Within SevenNet-0 (machine-learned potential), CaPbHf2O6 (Imm2, No. 44) is found to have a formation energy per atom of -3.01 eV/atom.

YAgGe (P63mc) was studied in HSE (remark: doubtful: it includes the strain energy of another functional's geometry), where its formation energy per atom equals -0.70 eV/atom.

Zn2SnSiSb4 (I-4, No. 82) was studied in r²SCAN, where its formation energy per atom equals -0.06 eV/atom.

HfZrSi (P4/nmm, No. 129) was studied in DFT-LDA, where its formation energy per atom equals -0.67 eV/atom.

NaPt2Se3 (R-3m, No. 166) was studied in DFT-LDA, where its formation energy per atom equals -0.54 eV/atom.

Within HSE, MgMnSn (P4/nmm) is found to have a formation energy per atom of -0.16 eV/atom.

CsNa2P (Pmmn, No. 59) was studied in GGA-PBEsol, where its formation energy per atom equals -0.29 eV/atom.

Within GGA-PBEsol, GeTa3C3Sn (Amm2) is found to have a formation energy per atom of 0.39 eV/atom.

Within HSE, Al3PNSb (P3m1, No. 156) is found to have a formation energy per atom of -0.33 eV/atom.

BeZnCdS2Se (P21) was studied in r²SCAN, where its formation energy per atom equals -0.95 eV/atom.

Within r²SCAN, MgHgZn2Te4 (R3m, No. 160) is found to have a formation energy per atom of -0.57 eV/atom.

Within AM05, VMn3Ge2C2 (P3m1, No. 156) (remark: doubtful: it includes the strain energy of another functional's geometry) is found to have a formation energy per atom of -0.24 eV/atom.

Within DFT-LDA, Cd4SSe2Te (I-4, No. 82) (remark: doubtful: it includes the strain energy of another functional's geometry) is found to have a formation energy per atom of -0.51 eV/atom.

SbScSe2Te (Cm, No. 8) was studied in DFT-LDA (remark: doubtful: it includes the strain energy of another functional's geometry), where its formation energy per atom equals -0.91 eV/atom.

Within GGA-PBEsol, ZrCu2Sn2 (I4/mmm, No. 139) is found to have a formation energy per atom of -0.08 eV/atom.

Within N12, BaSr3Ag4Se6 (Cm) is found to have a formation energy per atom of -1.06 eV/atom.